crystal & symmetry & case & method & remark & result \\
\hline
ruthenium metal (Ru) & Fm-3m & (111)-oriented surface, 8.7 Å film & GGA-PBEsol & - & average nearest-neighbor distance 2.579 angstrom; film thickness (nucleus to nucleus) 6.384 angstrom; minimum interatomic distance 2.579 angstrom \\
SRO (SrRuO3) & Imma & F_O center (5-fold site), 1 in 18 & r²SCAN & - & a-axis lattice constant 5.533 angstrom; lattice parameter b 7.878 angstrom; length of lattice vector c 5.622 angstrom; average of the 2 shortest interatomic distances from the doping site 2.121 angstrom; ΔV/V (per-atom volumes) 0.962 % \\
rock-salt cesium chloride & - & (110)-oriented surface, 7.3 Å film & PBEsol+D3(BJ) & - & conduction band minimum below the vacuum level 1.32 eV \\
VCl3 & - & sheet & GGA-PBE & doubtful & density of states N(E) averaged over approximately EF ± 0.4 eV 0.749 states/eV per atom; spin polarization around the Fermi energy 100 % \\